{"compound": "NbMoWPt2Si6", "space_group": "Cm", "method": "DFT (r2SCAN)", "mean distance from Mo to its 10 nearest neighbours [Å]": 2.695, "mean distance from W to its 10 nearest neighbours [Å]": 2.686}